Computed values

| Compound | Symmetry | System | Functional | Result |
|---|---|---|---|---|
| orthorhombic Zr$_{16}$Ge$_{16}$H | Pmm2 | NM calculation | r²SCAN | mean atomic volume 18.3 Å³/atom |
| rhombohedral CoV$_{3}$Hf$_{2}$ | R-3m | - | r²SCAN | theoretical density 10.20 g/cm3; energy relative to competing phases -15 meV/atom; cohesive energy of the solid 5.40 eV/atom; Fermi-level density of states 0.50 per eV per atom |